We ran r2SCAN on ReSnSe2Te2 (Pm, #6) (at 4.5 GPa) and found that its density of states within about 0.2 eV of the Fermi level is 0.402 states/eV per atom.
We ran vdW-DF2 on CoPd (R-3m, #166) and found that its density of states within about 0.2 eV of the Fermi level is 1.132 states/eV per atom, its mean Fermi velocity is 3.452 10⁵ m/s, its spin polarisation near the Fermi level is -77.35 % and its largest spin moment on one atom is 1.874 μB. Measurements on CoPd (phase not stated) find an ordered moment of 2 μB (for Co, neutron diffraction).
When nickel (Im-3m, #229) is calculated with PBEsol, the density of states within about 0.2 eV of the Fermi level is 1.839 states/eV per atom and the mean Fermi velocity is 2.902 10⁵ m/s.
We ran PBE on h-Al2Ti (biaxially strained by -1.2% in the (001) plane) and found that its density of states within about 0.2 eV of the Fermi level is 0.430 states/eV per atom, its energy relative to the unstrained cell is 3.134 meV/atom and its mean in-plane stress, positive in tension is -2.691 GPa.
We ran TPSS on MnP-type nickel monosilicide (at 10 GPa) and found that its density of states within about 0.2 eV of the Fermi level is 0.230 states/eV per atom.
When InPdLaO4 (I4mm, #107) (at 4 GPa) is calculated with PBE (remark: doubtful), the density of states within about 0.2 eV of the Fermi level is 0.099 states/eV per atom.
We ran PBE on TiZrN2 (P4/mmm, #123) and found that its density of states within about 0.2 eV of the Fermi level is 0.431 states/eV per atom.
When Ti3HfSi4 (Pm, #6) (biaxially strained by +2% in the (001) plane) is calculated with r2SCAN, the density of states within about 0.2 eV of the Fermi level is 0.277 states/eV per atom, the energy relative to the unstrained cell is 10.79 meV/atom and the mean in-plane stress, positive in tension is 5.652 GPa.
When HfZrGeN (R3m, #160) is calculated with RPBE, the density of states within about 0.2 eV of the Fermi level is 0.406 states/eV per atom and the mean Fermi velocity is 6.151 10⁵ m/s.
When Sn3TeSe5 (P3m1, #156) (in the Pt3TeSe5 lattice) is calculated with LDA, the density of states within about 0.2 eV of the Fermi level is 0.303 states/eV per atom.
We ran AM05 on Cr2SbTe (P-6m2, #187) ((0001) in-plane biaxial strain of +2.4%, no out-of-plane cell relaxation) and found that its density of states within about 0.2 eV of the Fermi level is 0.587 states/eV per atom, its mean Fermi velocity is 4.113 10⁵ m/s, its spin polarisation near the Fermi level is 29.24 %, its largest spin moment on one atom is 2.982 μB, its energy relative to the unstrained cell is 12.09 meV/atom and its mean in-plane stress, positive in tension is 3.797 GPa.
We ran PBE+D2 on A15 SnV3 and found that its density of states within about 0.2 eV of the Fermi level is 1.490 states/eV per atom.
We ran r2SCAN on Nb2TaB2 (P4/mbm, #127) (biaxially strained by +3% in the (001) plane) and found that its density of states within about 0.2 eV of the Fermi level is 0.302 states/eV per atom, its energy relative to the unstrained cell is 37.33 meV/atom and its mean in-plane stress, positive in tension is 15.01 GPa.
When rock-salt TiN (Fm-3m) is calculated with r2SCAN, the density of states within about 0.2 eV of the Fermi level is 0.407 states/eV per atom, the mean Fermi velocity is 7.309 10⁵ m/s, the shear modulus (Hill average) is 197.8 GPa, the Young's modulus (Hill average) is 485.1 GPa, the elastic constant C11 is 611.1 GPa and the elastic constant C12 is 136.7 GPa. In the lab, it shows a shear modulus of 210 GPa (polycrystal, 298 K), a Young's modulus of 350 GPa, a C11 of 625 GPa (cubic) and a C12 of 165 GPa (cubic).
When Zr2HfCN2 (P3m1, #156) (under uniaxial strain of +2.4% in the [0001] direction) is calculated with rSCAN, the density of states within about 0.2 eV of the Fermi level is 0.268 states/eV per atom.
We ran PBE on RuK2Cl3Br3 (R3m, #160) (biaxially strained by +1% in the (0001) plane) and found that its density of states within about 0.2 eV of the Fermi level is 0.655 states/eV per atom, its spin polarisation near the Fermi level is -99.99 %, its largest spin moment on one atom is 1.425 μB, its energy relative to the unstrained cell is 0.277 meV/atom and its mean in-plane stress, positive in tension is 0.206 GPa.
When Ga5CoY (P4/mmm, #123) (at 6 GPa) is calculated with PBE, the density of states within about 0.2 eV of the Fermi level is 0.263 states/eV per atom.
When TaTiC2 (R-3m, #166) (biaxially strained by +1.5% in the (0001) plane) is calculated with PBEsol, the density of states within about 0.2 eV of the Fermi level is 0.299 states/eV per atom, the mean Fermi velocity is 6.561 10⁵ m/s, the energy relative to the unstrained cell is 8.759 meV/atom and the mean in-plane stress, positive in tension is 8.986 GPa.
We ran r2SCAN on θ-dinickel silicide (P63/mmc, #194) and found that its density of states within about 0.2 eV of the Fermi level is 0.545 states/eV per atom.
When AuMgN (F-43m, #216) is calculated with LDA, the density of states within about 0.2 eV of the Fermi level is 0.295 states/eV per atom and the mean Fermi velocity is 3.154 10⁵ m/s.
We ran PBEsol on CoNiSi4 (P4/mmm) (+1.5% biaxial strain in the (001) plane) and found that its density of states within about 0.2 eV of the Fermi level is 0.177 states/eV per atom and its mean in-plane stress, positive in tension is 3.275 GPa.
We ran PBE+D3 on Ge7Sn (Cm) (remark: doubtful) and found that its density of states within about 0.2 eV of the Fermi level is 0.042 states/eV per atom.
When PdPtSi2 (Pmn21) (+1% biaxial strain in the (001) plane) is calculated with r2SCAN, the density of states within about 0.2 eV of the Fermi level is 0.239 states/eV per atom, the energy relative to the unstrained cell is 2.165 meV/atom and the mean in-plane stress, positive in tension is 2.443 GPa.
We ran PBE on Ni2PdCo (C2/m, #12) (under uniaxial strain of +2% in the [100] direction) and found that its density of states within about 0.2 eV of the Fermi level is 1.268 states/eV per atom, its mean Fermi velocity is 2.540 10⁵ m/s, its spin polarisation near the Fermi level is -76.18 %, its largest spin moment on one atom is 1.845 μB, its energy relative to the unstrained cell is 3.501 meV/atom and its uniaxial stress, positive in tension is 4.798 GPa.
We ran PBEsol on Bi2GaIn (P-4m2, #115) (remark: doubtful) and found that its density of states within about 0.2 eV of the Fermi level is 0.244 states/eV per atom.
When tetragonal caesium superoxide (biaxially strained by -1% in the (001) plane) is calculated with AM05, the density of states within about 0.2 eV of the Fermi level is 2.294 states/eV per atom, the mean Fermi velocity is 0.940 10⁵ m/s, the energy relative to the unstrained cell is 1.099 meV/atom and the mean in-plane stress, positive in tension is -0.477 GPa.
We ran revPBE on hafnium(III) nitride (F-43m, #216) and found that its density of states within about 0.2 eV of the Fermi level is 0.308 states/eV per atom.
When MoTi2N3 (Immm, #71) (at 8 GPa) is calculated with PBE, the density of states within about 0.2 eV of the Fermi level is 0.460 states/eV per atom.
When AlPd (Pm-3m, #221) (in the PdIn lattice) is calculated with MS2, the density of states within about 0.2 eV of the Fermi level is 0.358 states/eV per atom and the mean Fermi velocity is 9.440 10⁵ m/s.
We ran r2SCAN on ScY2NaS4 (C2/m, #12) ([010] axis strained by +3%, remaining dimensions unchanged) (remark: doubtful: the average over energy may be far from the value at the Fermi level itself, and can even change the other way) and found that its density of states within about 0.2 eV of the Fermi level is 0.353 states/eV per atom.
When SmLaRh2Pt2 (Imm2) (-1.5% biaxial strain in the (001) plane) is calculated with PBEsol, the density of states within about 0.2 eV of the Fermi level is 2.076 states/eV per atom, the spin polarisation near the Fermi level is 75.32 %, the largest spin moment on one atom is 5.395 μB, the energy relative to the unstrained cell is 5.762 meV/atom and the mean in-plane stress, positive in tension is -3.388 GPa.
We ran SCAN on Ta3GeSn2 (P3m1, #156) and found that its density of states within about 0.2 eV of the Fermi level is 0.683 states/eV per atom.